First-principles data

| compound | space group | system | theory | remark | result |
|---|---|---|---|---|---|
| monoclinic ordered In0.75Ga0.25P0.5Sb0.5 | #6 | - | r2SCAN+rVV10+SOC | - | mean density of states in a window of roughly ±0.4 eV centred on EF 0.078 states/eV per atom |
| Pt5PdNi6 | Immm | - | PET-OMat-S (machine-learned potential) | - | G_VRH 81.39 GPa; Young's modulus (Voigt–Reuss–Hill average) 215.7 GPa; polycrystalline Poisson's ratio ν (Hill average) 0.325; speed of sound (longitudinal, polycrystalline) 4.589 km s⁻¹; polycrystalline transverse sound velocity 2.335 km s⁻¹; Debye temperature from elastic wave velocities 328.9 K |
| monoclinic ordered Sn0.0625Ge0.375Si0.5625 | #6 | lead on the silicon site (Pb_Si) (site 1 of 9), 1 in 18 | DFT-HSE06 | - | calculated widest band gap in the vicinity of the Fermi level 0.473 eV; calculated HOMO-LUMO energy gap ΔEHL 0.473 eV |
| orthorhombic Na2AgP | #63 | lead on the sodium site (Pb_Na), 1 in 16 | MS1 | doubtful: it includes the strain energy of another functional's geometry | substitution energy 1.61 eV |
| rhombohedral MnPt3Sb8(0001) | #148 | 11.1 Å film | DFT-PBEsol | not the ground state | surface energy 1.06 J/m^2 |
| monoclinic MnPdTe4(010) | #12 | 8.0 Å film | DFT-HSE06 | - | net magnetization 0.58 μB/atom |
| rhombohedral ytterbium borate | #167 | neutral boron-site vacancy (V_B), 40-atom cell | mBJ | 4f moments left out | total magnetization of the cell 3 μB; largest atomic spin magnetic moment 0.781 μB |
| WMoC | P-3m1 | neutral W vacancy, 24-atom cell | HISS | - | mean density of states in a window of roughly ±0.4 eV centred on EF 0.368 states/eV per atom |